First-principles data

formula  case  method  remark  result
underdense amorphous InGaZnO4 of density 4.75 g/cm³  O atom (bonded to 2 In, 1 Ga and 1 Zn; 3.48 Å from the defect) at interstitial H (charge -1; as H on metal; nearest metals In at 1.9 Å, In at 1.9 Å, Ga at 3.2 Å, Ga at 3.2 Å and Zn at 3.3 Å)  HSE06 on r2SCAN geometries  such values missed their lab check; a learned potential made the glass; usually not the lowest form at this charge; includes a lasting rearrangement of the glass  electric quadrupole coupling constant C_Q of the O-17 nucleus -2.34 MHz
α-cristobalite SiO2(101) with 4.9 single silanols per nm²  reaction O-H* + Ru(EtCp)2 → O-Ru(EtCp)* + EtCpH (Ru(EtCp)2 = bis(ethylcyclopentadienyl)ruthenium) at a full inhibitor layer of (dimethylamino)trimethylsilane (bound by SiMe3(NMe2) + H* → SiC3H9* + C2H7N; 2.5 per nm²), 1.63 nm² cell  rev-vdW-DF2//r2SCAN+rVV10  not checked against measurements  ΔE, separated reactants → adsorbed products 2.62 eV; reaction energy from the separated reactants to the separated products 2.46 eV